monoclinic Tl₂Cr₂GeS₆ in No. 12 by r²SCAN -> mean Bader charge (Tl) 0.64 e, mean Bader charge (Cr) 1.42 e, mean Bader charge (Ge) 1.42 e, mean Bader charge (S) -0.92 e
Fe2Ni6Ga in C2/m by r²SCAN -> mean Bader charge (Fe) 0.45 e, mean Bader charge (Ni) -0.19 e, mean Bader charge (Ga) 0.26 e